compound & case & theory & remark & 0→1 transition wavenumber (Morse oscillator estimate) [cm-1] \\
\hline
amorphous SiO$_{2}$ with 4.1 OH/nm² & band of the O-H stretch of hydrogen-bonded OH bonded to Si (the higher in wavenumber of 2 such; one mode per cell) at the reacting site after the step O-H* + O-Hf(C5H5)(NMe2)2* → (O)2Hf(C5H5)(NMe2)* + HNMe2 (earlier: HfCp(NMe2)3 binds at O-H and loses NMe2 as HNMe2), A$_{cell}$ = 1.5 nm² & r2SCAN+rVV10 & such values missed their lab check in r2SCAN+rVV10; one small patch, and a learned potential made the glass; the product may have lower forms; rough for a hydrogen-bonded group & 3083 \\